First-principles data

formula	space group	method	V/N [Å3/atom]
RbAsCl3F	P1	PBEsol	30.0
Ag2TiSe3	Imm2	optB88-vdW	26.3